ZnAl2Se4 (Fd-3m): calculated and measured properties

Density
- experiment: 4.84 g/cm³ (spinel, metastable high-pressure phase, X-ray density)
- calculated, DFT (PBEsol): 4.914 g/cm³
- calculated, DFT (PBE): 4.729 g/cm³
- calculated, HSE06 hybrid DFT: 4.86 g/cm³
- calculated, r²SCAN+rVV10: 4.92 g/cm³
- calculated, HSE06+D3: 5.07 g/cm³
- calculated, r2SCAN meta-GGA: 4.87 g/cm³

Lattice constant a
- experiment: 10.61 Å (spinel, high-pressure phase, made at 4.5 GPa and 400 C)
- calculated, DFT (PBEsol): 10.55 Å
- calculated, DFT (PBE): 10.69 Å